Relaxed structures from a DFT study of the reaction RuCl4* → RuCl3* + Cl* on Al-terminated RuAl(100) precovered with 2.8 CH3CH(CH2)CH3 per nm²

They can include metastable forms and reference structures, such as a clean host or a free molecule. Learned potentials proposed many of the starting structures, and made any amorphous part.

A slab (Al48C12H27Ru36), relaxed in rev-vdW-DF2 with the first 48 atoms held:
123
Lattice="10.7907 0 0 -4.1503 9.9606 0 0 0 27.5" pbc="T T F"
Al 0 0 6
Al 4.15 0.83 6
Al 8.3 1.66 6
Al 1.66 2.49 6
Al 5.81 3.32 6
Al -0.83 4.15 6
Al 3.32 4.98 6
Al 7.471 5.81 6
Al 0.83 6.64 6
Al 4.98 7.471 6
Al -1.66 8.3 6
Al 2.49 9.131 6
Ru 2.075 0.415 7.496
Ru 6.225 1.245 7.496
Ru -0.415 2.075 7.496
Ru 3.735 2.905 7.496
Ru 7.886 3.735 7.496
Ru 1.245 4.565 7.496
Ru 5.395 5.395 7.496
Ru -1.245 6.225 7.496
Ru 2.905 7.056 7.496
Ru 7.055 7.886 7.496
Ru 0.415 8.716 7.496
Ru 4.565 9.546 7.496
Al 0 0 8.993
Al 4.15 0.83 8.993
Al 8.3 1.66 8.993
Al 1.66 2.49 8.993
Al 5.81 3.32 8.993
Al -0.83 4.15 8.993
Al 3.32 4.98 8.993
Al 7.471 5.81 8.993
Al 0.83 6.64 8.993
Al 4.98 7.471 8.993
Al -1.66 8.3 8.993
Al 2.49 9.131 8.993
Ru 2.075 0.415 10.489
Ru 6.225 1.245 10.489
Ru -0.415 2.075 10.489
Ru 3.735 2.905 10.489
Ru 7.886 3.735 10.489
Ru 1.245 4.565 10.489
Ru 5.395 5.395 10.489
Ru -1.245 6.225 10.489
Ru 2.905 7.056 10.489
Ru 7.055 7.886 10.489
Ru 0.415 8.716 10.489
Ru 4.565 9.546 10.489
Al 10.788 -0.001 11.967
Al 4.155 0.821 11.972
Al 8.302 1.652 11.975
Al 1.666 2.503 11.972
Al 5.808 3.334 11.992
Al -0.839 4.148 11.972
Al 3.323 4.987 11.983
Al 7.476 5.805 11.977
Al 0.845 6.644 11.992
Al 4.968 7.458 11.998
Al -1.667 8.298 11.97
Al 2.486 9.134 11.98
Ru 2.071 0.421 13.51
Ru 6.22 1.278 13.525
Ru -0.409 2.073 13.52
Ru 3.76 2.907 13.523
Ru 7.858 3.715 13.535
Ru 1.235 4.593 13.524
Ru 5.399 5.401 13.542
Ru -1.213 6.232 13.521
Ru 7.026 7.881 13.514
Ru 0.41 8.682 13.533
Ru 4.574 9.519 13.523
Ru 2.906 7.063 13.552
Al 4.155 0.808 14.774
Al 8.305 1.631 14.799
Al 1.681 2.517 14.772
Al -0.851 4.15 14.771
Al 3.32 4.985 14.793
Al 7.49 5.815 14.764
Al -1.686 8.294 14.774
Al 2.487 9.156 14.771
Al 6.64 9.956 14.803
Al 5.801 3.352 15.086
Al 0.852 6.634 15.103
Al 4.978 7.452 15.077
H 6.427 9.357 16.83
C 5.672 3.188 17.1
H 0.616 3.95 17.128
C 0.94 6.694 17.131
C 5.024 7.697 17.094
H 7.471 1.978 17.216
H 2.694 5.412 17.213
H 4.825 2.489 17.26
H 8.142 4.403 17.343
H 7.729 7.263 17.35
H 1.329 7.706 17.368
H 4.013 8.063 17.353
H 5.337 4.15 17.539
H -0.085 6.673 17.554
H 5.121 6.712 17.589
C 6.074 8.656 17.658
C 6.896 2.685 17.875
C 1.801 5.646 17.854
C 1.041 4.337 18.071
C 7.33 7.929 18.134
C 7.842 3.829 18.238
H 8.818 0.204 18.347
H -2.663 8.631 18.424
H 1.69 3.552 18.494
H 8.759 3.461 18.724
C 5.526 9.595 18.734
H 0.201 4.5 18.767
H 5.905 1.008 18.863
H 7.345 4.529 18.93
H 7.092 7.299 19.007
H 10.44 0.351 19.079
C 6.505 1.893 19.127
H 2.928 7.07 19.073
C 2.348 6.144 19.196
H 5.178 9.015 19.604
H 7.386 1.553 19.694
H 3 5.393 19.672
H 5.895 2.524 19.793
H 1.513 6.356 19.884
